DFT results

crystal  space group  system  method  remark  isotropic HFCC of ²⁹Si [MHz]  ²⁹Si dipolar hyperfine coupling T (A∥ = a_iso + 2T) [MHz]
elemental silicon (Si)  -  Hfᵢ center, charge +1, spin 3/2, about Td symmetry, nucleus: Si with 4 Si at 2.32 to 2.46 Å and 1 Hf at 2.52 Å, 2.52 Å from the atom with the most spin, mean of 4 alike  PBEsol on HSE06 geometries  the isotropic part lacks core polarization  -14.4  -0.20
4H-carborundum  P6₃mc  V_C-Ge_Si complex, 4H polytype, charge -1, spin 1/2, on the hexagonal site of C and the hexagonal site of Si, about C1 symmetry, nucleus: Si with 3 C at 1.89 to 2.00 Å and 1 Si at 2.56 Å, 3.07 Å from the atom with the most spin  DD-PBE0 on HSE06 geometries  the isotropic part lacks core polarization  -44.4  -4.82
beta-Si3N4  P63/m  Al on Si's site next to interstitial O, charge +1, spin 1, about C1 symmetry, nucleus: Si with 4 N at 1.72 to 1.74 Å, 3.49 Å from the atom with the most spin  HSE06  the isotropic part lacks core polarization  10.7  0.20
α-quartz SiO2  P3221  Sn on Si's site next to a vacancy of O, charge +1, spin 1/2, about C1 symmetry, nucleus: Si with 4 O at 1.58 to 1.81 Å, part of the defect, 4.13 Å from the atom with the most spin  DD-PBE0 on HSE06 geometries  this charge is never the stable one; the isotropic part lacks core polarization  0.56  -0.31